Simulation summary

* PdPtCdPb in Cmcm: DFT-r2SCAN D_calc 13.45 g/cm3, cohesive energy of the solid 3.75 eV/atom, D(EF) 0.32 per eV per atom
* SnTi₃O₈ in P2: r2SCAN+U (on a learned potential's structures, which DFT didn't relax again where its forces were small, with any size correction from that potential's own relaxations) (remark: here with no correction for the supercell's size) V_O hopping barrier E_mig for the easiest percolating pathway 1.40 eV